Calculated properties

With r²SCAN+rVV10, we obtain for the reaction O-Sn(NMe2)3* + H2O → O-Sn(NMe2)2(OH)* + HNMe2 (co-reactant's ligand exchange; following O-H* + Sn(NMe2)4 → O-Sn(NMe2)3* + HNMe2; the grafted Sn is bonded to one O of the surface) on α-cristobalite SiO₂(101) surface with a single-silanol density of 4.9 nm⁻² (A = 1.63 nm² per surface cell) a d(Sn-O) of the new bond, product of 2.02 angstrom and a d(H-O) of the new bond, product of 0.98 angstrom.